Calculated properties

We ran transition-state theory on ωB97M-V//r²SCAN+rVV10 on the etch step (*O)3SiF + HF(g) → (*O)2SiF2 + *OH (HF breaking the Si-O back bond, with a neighbouring group of the surface as the proton's relay) on amorphous SiO2 (4.1 OH/nm²) (initial first coordination shell of one Si: F at 1.58 Å and O at 1.60, 1.61, 1.63 Å, in-plane cell area 1.45 nm²) (remark: r2SCAN+rVV10 missed its lab check on barriers; one patch of a glass that a learned potential made; one site of one small amorphous model; the reference surface relaxed to a lower form; the surface is metastable, as it has a lower form) and found that its log10 of the rate of crossing the barrier in s⁻¹ (from the gas at 1 Torr, per free site, 25 °C) is -4.3, its log10 of the rate of crossing the barrier in s⁻¹ (from the gas at 1 Torr, per free site, 250 °C) is -1.6, its log10 of the rate of crossing the barrier in s⁻¹ (from the gas at 1 Torr, per free site, 600 °C) is -0.2, its log10 of the rate constant of crossing the barrier in s⁻¹ (from the adsorbed state, 25 °C) is -2.4, its log10 of the rate constant of crossing the barrier in s⁻¹ (from the adsorbed state, 250 °C) is 3.8 and its log10 of the rate constant of crossing the barrier in s⁻¹ (from the adsorbed state, 600 °C) is 7.1.

We ran transition-state theory on HSE06-D3(BJ)//r²SCAN+rVV10 on the reaction SiH3CH3(g) → SiH2CH3* + H* (dissociative adsorption) at neighbouring atoms of two dimers in one row (bare Si and bare Si) on otherwise hydrogen-terminated Si(001) 2x1 surface (2.36 nm² supercell) (remark: r2SCAN+rVV10 missed its lab check on barriers) and found that its log10 of the rate of crossing the barrier in s⁻¹ (from the gas at 1 Torr, per free site, 400 °C) is 4.0, its log10 of the rate of crossing the barrier in s⁻¹ (from the gas at 1 Torr, per free site, 600 °C) is 3.6, its log10 of the rate of crossing the barrier in s⁻¹ (from the gas at 1 Torr, per free site, 800 °C) is 3.4, its log10 of the rate of crossing the barrier in s⁻¹ (from the gas at 1 Torr, per free site, 1000 °C) is 3.3, its log10 of the rate constant of crossing the barrier in s⁻¹ (from the adsorbed state, 400 °C) is 11.3 and its log10 of the rate constant of crossing the barrier in s⁻¹ (from the adsorbed state, 600 °C) is 11.5.

When the reaction BH3(g) + Cl* → BH2* + HCl(g) (exchange with a surface group; the two bonds swap partners) at a surface Ge atom next to Si on Cl-covered Si(001)-2×1 (2.36 nm² cell) is calculated with transition-state theory on r²SCAN+rVV10 (remark: not checked against measurements), the log10 of the rate of crossing the barrier in s⁻¹ (from the gas at 1 Torr, per free site, 400 °C) is -8.2, the log10 of the rate of crossing the barrier in s⁻¹ (from the gas at 1 Torr, per free site, 600 °C) is -5.7, the log10 of the rate of crossing the barrier in s⁻¹ (from the gas at 1 Torr, per free site, 800 °C) is -4.0, the log10 of the rate of crossing the barrier in s⁻¹ (from the gas at 1 Torr, per free site, 1000 °C) is -2.9 and the log10 of the rate constant of crossing the barrier in s⁻¹ (from the adsorbed state, 400 °C) is -0.1.

When the etch step (*Ge)3GeF + HF(g) → (*Ge)2GeF2 + *GeH (HF breaking the Ge-Ge back bond) on Ge(111), with one F on each top Ge atom (1.25 nm² cell) is calculated with transition-state theory on r²SCAN+rVV10 (remark: this method missed its lab check on barriers; a structure isn't fully relaxed), the log10 of the rate of crossing the barrier in s⁻¹ (from the gas at 1 Torr, per free site, 25 °C) is -20.7, the log10 of the rate of crossing the barrier in s⁻¹ (from the gas at 1 Torr, per free site, 250 °C) is -10.7 and the log10 of the rate of crossing the barrier in s⁻¹ (from the gas at 1 Torr, per free site, 600 °C) is -5.3.

We ran transition-state theory on r²SCAN+rVV10 on the reaction Al(CH3)3(g) + H* → Al(CH3)2* + CH4(g) (exchange with a surface group; the two bonds swap partners) at a surface Si atom at a step's edge on hydrogen-covered (000-1) face of 4H-SiC with bilayer-high surface steps (2.62 nm² supercell) (remark: not checked against measurements) and found that its log10 of the rate of crossing the barrier in s⁻¹ (from the gas at 1 Torr, per free site, 1100 °C) is -3.9, its log10 of the rate of crossing the barrier in s⁻¹ (from the gas at 1 Torr, per free site, 1350 °C) is -3.2, its log10 of the rate of crossing the barrier in s⁻¹ (from the gas at 1 Torr, per free site, 1600 °C) is -2.6, its log10 of the rate constant of crossing the barrier in s⁻¹ (from the adsorbed state, 1100 °C) is 5.6, its log10 of the rate constant of crossing the barrier in s⁻¹ (from the adsorbed state, 1350 °C) is 6.6 and its log10 of the rate constant of crossing the barrier in s⁻¹ (from the adsorbed state, 1600 °C) is 7.4.

When the reaction N-H* + SiH2Cl2 → N-SiHCl2* + H2 (first ligand exchange) on (0001) surface of β-Si3N4 covered with NH2 (6.0 nm⁻²) and NH (6.0 nm⁻²) (cell area 1.50 nm²) is calculated with transition-state theory on r²SCAN+rVV10 (remark: this method missed its lab check on barriers; other bonds change too), the log10 of the rate of crossing the barrier in s⁻¹ (from the gas at 1 Torr, per free site, 100 °C) is -7.0, the log10 of the rate of crossing the barrier in s⁻¹ (from the gas at 1 Torr, per free site, 200 °C) is -5.5, the log10 of the rate of crossing the barrier in s⁻¹ (from the gas at 1 Torr, per free site, 300 °C) is -4.5, the log10 of the rate of crossing the barrier in s⁻¹ (from the gas at 1 Torr, per free site, 400 °C) is -3.7, the log10 of the rate constant of crossing the barrier in s⁻¹ (from the adsorbed state, 100 °C) is -2.4 and the log10 of the rate constant of crossing the barrier in s⁻¹ (from the adsorbed state, 200 °C) is 0.6.

We ran transition-state theory on r²SCAN+rVV10 on the etch step CHF3(g) → CF2 (near the surface, with no covalent bond to it) + F (on 1 Hf) + H (on 1 O) (CHF3 breaking its C-F bond) on bare monoclinic HfO2(-111) (1.31 nm² cell) (remark: not checked against measurements; a lower path may exist) and found that its log10 of the rate of crossing the barrier in s⁻¹ (from the gas at 1 Torr, per free site, 250 °C) is -0.7, its log10 of the rate of crossing the barrier in s⁻¹ (from the gas at 1 Torr, per free site, 600 °C) is 0.6, its log10 of the rate constant of crossing the barrier in s⁻¹ (from the adsorbed state, 25 °C) is -3.3, its log10 of the rate constant of crossing the barrier in s⁻¹ (from the adsorbed state, 250 °C) is 3.8 and its log10 of the rate constant of crossing the barrier in s⁻¹ (from the adsorbed state, 600 °C) is 7.6.